Computed values

r²SCAN-D4//ωB97X-D3(BJ) predicts that the gas-phase ion-pair formation e⁻ + CrCp(CO)2(NO) → CrCp(CO)(NO)⁻ + CO⁺ + e⁻ (remark: not checked against measurements; the double hybrid and the other functionals disagree) has a thermochemical threshold Eth(0 K) of 14.46 eV.

r²SCAN+rVV10 gives GaN(10-10) terminated by one NH2 per top Ga and one H per top N, after NH2→Cl substitution of 6.1 per nm² (surface area of 0.99 nm² per cell) (remark: from a provisional projection) a mean ICOHP of the intact Ga–N back bonds before modification, for surface Ga bonded to 1 Cl of the added atoms of -5.46 eV and a ⟨ICOHP⟩ of intact Ga–N backbonds, after modification, surface Ga with 1 added Cl of -5.46 eV.

HSE06 predicts that a H interstitial defect in fluorite calcium fluoride (M_tot = 1 μ_B at q = 0, M_tot = 0 μ_B at q = -1) (remark: one charge is never the lowest (negative U)) has a total mass-weighted distortion ΔQ (0/-1) of 2.78 amu^½ Å and a maximum atomic displacement between charge states 0 and -1 of 0.14 Å.

r2SCAN gives an Al vacancy near the interface of Si3N4 on the polar faces of Al0.25Ga0.75N (3.9 Å into the Al0.25Ga0.75N from interface 2, the N face, (000-1), of Al0.25Ga0.75N against Si3N4, at a site bonded to 4 N, Fermi level at the VBM of Al0.25Ga0.75N, against fcc Al) (remark: one site in one model; not checked against measurements) a formation energy of the +1 charge state of 8.54 eV, a formation energy of the 0 charge state of 9.11 eV and a formation energy of the -1 charge state of 10.23 eV.

r2SCAN predicts that Mg incorporated on the Zn sublattice adjacent to Si incorporated on the Zn sublattice in zinc oxide (ZnO) (charge +2, Cs symmetry, local vibrational mode: the 7th highest of 9 found about its light atoms, in a phonon gap) (remark: its lab check passed, but had no case like this; further local modes may be missing) has a Δω_harm (²⁴Mg → ²⁶Mg at the defect Mg) of -3.3 cm^-1.

r²SCAN+rVV10 predicts that a surface Ga atom (bonded to 4 O, and to N of the adsorbate; 1.0 Å below the adsorbate-free surface's top heavy atom) beside the adsorbed product of the step O-Zr(NMe2)3* + H2O → O-Zr(NMe2)2(OH)* + HNMe2 (earlier: Zr(NMe2)4 binds at O-H and loses NMe2 as HNMe2) on a-InGaZnO4 with OH coverage of 6.9 nm⁻² (coverage = 0.86/nm2) (remark: one small patch, and a learned potential made the glass; the surface is metastable, as it has a lower form; the product may have lower forms) has a Ga-O bond length (min) of 1.87 Å, a d_max(Ga–O) of 2.01 Å and a gallium–nitrogen bond distance to the adsorbate of 1.98 Å.

RPBE at r²SCAN's lattice predicts that a H interstitial defect adjacent to interstitial O in hexagonal lanthana (charge +1, at a 6-fold site of O, C1 symmetry, local vibrational mode: the 3rd highest of 4, mainly a stretch of O-O) (remark: its lab check passed, but had no case like this) has a harmonic vibrational wavenumber of 869 cm^-1.

LDA gives polar o-ZrO2 with 12.5% of the cations replaced by Ce (uniform switching through the tetragonal structure, (001) film, ε_biax = 0%, one quasirandom Zr28Ce4O64 cell) (remark: the same calculation in r2SCAN+rVV10 missed its lab check; real films switch at far lower fields) a forward intrinsic coercive field (maximum-slope estimate from the switching path) of 6.3 MV/cm and a theoretical intrinsic coercivity from the steepest slope of the polarization-reversal path, backward of 5.6 MV/cm.